Computed values

InAl₃As₂Sb₂ (No. 160), +3% biaxial strain in the (0001) plane, other dimensions held
functional: r²SCAN+SOC
energy relative to the unstrained cell: 21.08 meV/atom
mean in-plane stress, positive in tension: 3.826 GPa

LaLuY₂O₆ (lanthanum lutetium yttrium oxide) (No. 6), +1% uniaxial strain along [100]
functional: PET-OMAD-S (machine-learned potential)
remark: doubtful: it relaxed to a cell whose proportions differ from the given one's by over 8%
energy relative to the unstrained cell: 0.316 meV/atom
uniaxial stress, positive in tension: 0.792 GPa

LaCu2InO4 (P-3m1), -3% biaxial strain in the (0001) plane
functional: OFR2
energy relative to the unstrained cell: 13.89 meV/atom
mean in-plane stress, positive in tension: -5.025 GPa

Li₂TaNbO₆ (lithium tantalum niobium oxide) (No. 38), +1% biaxial strain in the (001) plane
functional: vdW-DF2
energy relative to the unstrained cell: 1.174 meV/atom
mean in-plane stress, positive in tension: 1.295 GPa

Si4C3Ge (Pmm2), +2% biaxial strain in the (001) plane
functional: rev-vdW-DF2
remark: doubtful
energy relative to the unstrained cell: 9.012 meV/atom

TiCo2Ga (Fm-3m), +3% biaxial strain in the (001) plane
functional: LDA
remark: doubtful
energy relative to the unstrained cell: 11.33 meV/atom
mean in-plane stress, positive in tension: 6.662 GPa

InGaTe₃ (indium gallium telluride) (No. 36), +3% uniaxial strain along [100]
functional: r²SCAN+rVV10
energy relative to the unstrained cell: 4.941 meV/atom
uniaxial stress, positive in tension: 1.586 GPa

NiAs-type MgTe, -1.5% biaxial strain in the (11-20) plane
functional: MACE-MPA-0 (machine-learned potential)
energy relative to the unstrained cell: 3.530 meV/atom
mean in-plane stress, positive in tension: -1.436 GPa

B2 FeSi, -2% biaxial strain in the (110) plane
functional: CHGNet 0.3.0 (machine-learned potential)
energy relative to the unstrained cell: 5.833 meV/atom
mean in-plane stress, positive in tension: -4.156 GPa

Cu₂GeS₃ (No. 44), -2.25% uniaxial strain along [010]
functional: HSEsol
energy relative to the unstrained cell: 3.211 meV/atom
uniaxial stress, positive in tension: -2.517 GPa

LiScPb₂O₆ (lithium scandium lead oxide) (No. 146), -0.8% uniaxial strain along [11-20]
functional: PBEsol
energy relative to the unstrained cell: 0.350 meV/atom
uniaxial stress, positive in tension: -1.106 GPa

BiN2F5 (Immm), +3.6% shear strain between [010] and [100]
functional: rVV10
energy relative to the unstrained cell: 0.519 meV/atom
shear stress: 0.270 GPa